## tetragonal NaInGa₂S₄ (I4/m, No. 87)
HISS results
electron band mass: 0.52 m0

## MgHgZn3Te5 (R3m)
PBEsol+D3 results
electron band mass: 0.07 m0

## monoclinic BeCu₂GeSe₃S (Cm, No. 8)
HSE06 results
electron band mass: 0.31 m0

## tetragonal PoAlGaO₄ (I4̄m2, No. 119)
PBEsol results
electron band mass: 0.47 m0

## monoclinic Sc₂B₂O₄SeS (Cm, No. 8)
r2SCAN results
electron band mass: 1.55 m0

## cubic SrCaAuP (F4̄3m, No. 216)
rSCAN results
electron band mass: 0.17 m0

## orthorhombic Li₂AgAuZrS₄ (I222, No. 23)
LDA results
electron band mass: 0.35 m0

## tetragonal AgCuZnSiS₄ (I4̄, No. 82)
r2SCAN results
electron band mass: 0.23 m0

## LiAgAl2Te2Se2 (C2)
r2SCAN results
electron band mass: 0.21 m0

## Cu3Hg2In3Te8 (P-4)
HSE06 results
electron band mass: 0.06 m0

## rhombohedral FrBiF₆ (R3̄, No. 148)
PBEsol results
electron band mass: 1.03 m0

## orthorhombic BaAu₂SiSe₄ (I222, No. 23)
PBEsol results
electron band mass: 0.25 m0

## monoclinic LaYTl₂TeS₃ (Pm, No. 6)
vdW-DF-cx results
electron band mass: 0.90 m0

## MgP4O8 (P-1)
r2SCAN+D3(BJ)-ATM results
remark: doubtful
electron band mass: 6.44 m0

## tetragonal AgAl₃As₂Te₂ (P4̄m2, No. 115)
PBEsol+D3(BJ) results
electron band mass: 0.37 m0

## HfZrTiO6 (P3m1)
HSE06+D3(BJ) results
remark: doubtful
electron band mass: 2.46 m0

## rhombohedral K₂AuH (R3̄m, No. 166)
r2SCAN results
remark: doubtful
electron band mass: 0.45 m0

## trigonal RbCu₃TeSe (P3m1, No. 156)
PBEsol results
electron band mass: 0.35 m0

## orthorhombic ordered Ta₀.₅Nb₀.₅N (Pmm2, No. 25)
r2SCAN+SOC results
electron band mass: 0.47 m0

## Mg2Cd4ZnSe7 (R3m)
PBEsol results
electron band mass: 0.10 m0

## rhombohedral ordered Zr₀.₂₅Ti₀.₇₅S₂ (R3̄m, No. 166)
r2SCAN+D3(BJ) results
electron band mass: 0.54 m0

## Hg2SnGeP4 (I-4)
r2SCAN+D3(BJ)-ATM results
remark: doubtful: the gap is so narrow that the bands may be inverted
electron band mass: 0.03 m0

## orthorhombic HfGeO₄ (Pmn2₁, No. 31)
r2SCAN+D3(BJ) results
electron band mass: 0.39 m0

## NaAgCaPbCl6 (R3)
r2SCAN results
electron band mass: 1.27 m0

## Mg3CdTe2S2 (Cmm2)
r2SCAN results
electron band mass: 0.24 m0

## trigonal Ca₂MgO₃ (P3̄m1, No. 164)
r2SCAN results
electron band mass: 0.69 m0

## trigonal SrCu₂Se₂ (P3̄m1, No. 164)
PBEsol results
electron band mass: 0.08 m0

## KTlIn2F4 (Pm)
PBEsol results
electron band mass: 0.49 m0

## cubic MgZrIrTl (F4̄3m, No. 216)
TM results
electron band mass: 1.07 m0

## tetragonal NaSr₂SbO (P4/mmm, No. 123)
HSE06 results
electron band mass: 0.19 m0

## SrLiAuGeS2Se2 (P1)
HISS results
electron band mass: 0.40 m0

## InAlO3 (R-3)
SCAN results
electron band mass: 0.30 m0